| compound | space group | case | functional | remark | result | observed |
|---|---|---|---|---|---|---|
| CsHO | Cmc2₁, orthorhombic | (001)-plane biaxial strain: +3%, cell clamped out of plane | PBEsol | - | lowest optical-branch frequency at the BZ center (negative for an imaginary mode) 50.38 cm^-1; one-third of the trace of the high-frequency dielectric tensor 3.011; zero-frequency electronic refractive index (directional average) 1.735 | - |
| TaOsRh₂ | P4/mmm, tetragonal | - | r2SCAN | doubtful: differences from other cells or methods may come from unequal k-meshes, smearings or other settings | lowest optical-branch frequency at the BZ center (negative for an imaginary mode) 127.1 cm^-1 | - |
| Ba₂Zn₂SiPb | P-6m2, hexagonal | applied [1-100]–[11-20] shear of +1.5% | r2SCAN | - | lowest optical-branch frequency at the BZ center (negative for an imaginary mode) 45.52 cm^-1 | - |
| SrCuAsF | P4/nmm | +2.25% shear strain between [100] and [001] | SevenNet-0 (machine-learned potential) | - | lowest optical-branch frequency at the BZ center (negative for an imaginary mode) 56.46 cm^-1 | - |
| SrPdSb | P-6m2, hexagonal | uniaxial [1-100] strain of +1% | HSE06 | - | lowest optical-branch frequency at the BZ center (negative for an imaginary mode) 81.51 cm^-1 | - |
| Nb₂CdCl₆ | C2/m, monoclinic | - | HSE06+D3(BJ) | - | lowest optical-branch frequency at the BZ center (negative for an imaginary mode) 56.85 cm^-1 | - |
| MgPb2S2Se | I4/mmm | at 8 GPa | r2SCAN | - | lowest optical-branch frequency at the BZ center (negative for an imaginary mode) 37.59 cm^-1 | - |
| PdAl₂ | Fm-3m, cubic | - | PET-MAD-S 1.6 (machine-learned potential) | - | lowest optical-branch frequency at the BZ center (negative for an imaginary mode) 233.2 cm^-1 | - |
| Li₂GeO₃ | Cc, monoclinic | - | rigid-ion Morse (force field) | - | lowest optical-branch frequency at the BZ center (negative for an imaginary mode) 117.6 cm^-1 | - |
| Cd3Zn4Se7 | R3m | - | PET-OMat-S (machine-learned potential) | - | lowest optical-branch frequency at the BZ center (negative for an imaginary mode) 22.38 cm^-1; average lattice thermal conductivity at 300 K 4.540 W m-1 K-1; lattice thermal conductivity perpendicular to the c axis at 300 K 4.691 W m-1 K-1; lattice thermal conductivity parallel to c (300 K) 4.239 W m-1 K-1; isotropic average of the lattice thermal conductivity tensor at 300 K in the absence of isotopic disorder 4.647 W m-1 K-1 | - |
| Ta2O5 | C2/m | +2% biaxial strain in the (100) plane, other dimensions held | PBEsol | - | lowest optical-branch frequency at the BZ center (negative for an imaginary mode) 127.7 cm^-1; one-third of the trace of the high-frequency dielectric tensor 3.720; zero-frequency electronic refractive index (directional average) 1.929 | unstrained Ta2O5 (phase not stated): electronic permittivity 4.84 (refractive index squared), refractive index 2.28 (at 400 nm) |
| K₂TeO₃ | Cc, monoclinic | - | PBEsol | - | lowest optical-branch frequency at the BZ center (negative for an imaginary mode) 52.25 cm^-1; one-third of the trace of the high-frequency dielectric tensor 3.012; zero-frequency electronic refractive index (directional average) 1.736 | - |
| PbB₂SnO₆ | R-3, rhombohedral | uniaxial [0001] strain of +1% | r2SCAN | - | lowest optical-branch frequency at the BZ center (negative for an imaginary mode) 82.15 cm^-1; one-third of the trace of the high-frequency dielectric tensor 3.690; zero-frequency electronic refractive index (directional average) 1.921; birefringence Δn (ne − no) -0.080 | - |
| Na2HgSiS4 | I-42m | - | HSE06 | - | lowest optical-branch frequency at the BZ center (negative for an imaginary mode) 50.10 cm^-1 | - |
| In₂Ga₃P₂As₃ | Imm2, orthorhombic | biaxially strained by -2% in the (001) plane | PET-MAD-S 1.6 (machine-learned potential) | - | lowest optical-branch frequency at the BZ center (negative for an imaginary mode) 49.84 cm^-1 | - |
| W₃Mo₃SnGe | R3, rhombohedral | - | PET-MAD-S 1.6 (machine-learned potential) | - | lowest optical-branch frequency at the BZ center (negative for an imaginary mode) 101.1 cm^-1 | - |
| Y₂MoO₆ | I-42m, tetragonal | - | PET-OMat-S (machine-learned potential) | - | lowest optical-branch frequency at the BZ center (negative for an imaginary mode) 79.17 cm^-1 | - |
| Ba2RuZnO6 | Fm-3m | - | MACE-MPA-0 (machine-learned potential) | not the ground state | lowest optical-branch frequency at the BZ center (negative for an imaginary mode) 96.71 cm^-1 | - |
| TiMoNi₂Zn₂ | P-3m1, trigonal | - | PBEsol | - | lowest optical-branch frequency at the BZ center (negative for an imaginary mode) 97.42 cm^-1; phonon-limited basal-plane resistivity at 300 K 31.11 μΩ·cm; phonon resistivity ρph parallel to c at T = 300 K 22.06 μΩ·cm; electron-phonon mass enhancement parameter λ 0.260; electron mean free path (EMFP) at 300 K 6.549 nm | - |
| InNbO4 | P2/c | at 4 GPa | r2SCAN | - | lowest optical-branch frequency at the BZ center (negative for an imaginary mode) 122.2 cm^-1 | - |
| Zr₃N₂ | R-3m, rhombohedral | uniaxial [1-100] strain of +2.4% | PET-MAD-S 1.6 (machine-learned potential) | - | lowest optical-branch frequency at the BZ center (negative for an imaginary mode) 112.7 cm^-1 | - |
| AgBS₂ | C2/c, monoclinic | (001)-plane biaxial strain: -3%, cell clamped out of plane | r2SCAN+D3(BJ) | doubtful: it relaxed to a cell whose proportions differ from the given one's by over 8% | lowest optical-branch frequency at the BZ center (negative for an imaginary mode) -33.31 cm^-1 | - |
| NaLi₃ZrSe₄ | P-43m, cubic | - | r2SCAN | - | lowest optical-branch frequency at the BZ center (negative for an imaginary mode) 65.55 cm^-1; one-third of the trace of the high-frequency dielectric tensor 3.602; zero-frequency electronic refractive index (directional average) 1.898; birefringence Δn (ne − no) 0.000 | - |
| KMgBi | P4/nmm | at 8 GPa | r2SCAN | - | lowest optical-branch frequency at the BZ center (negative for an imaginary mode) 63.47 cm^-1 | - |